Computed values

1. HfPd12Sn3 (P4/mmm, no. 123): DFT (r2SCAN) n(Sn 5p) per atom summed over filled states 2.4, Sn 5p-band center vs. E_F (occupied states) -4.40 eV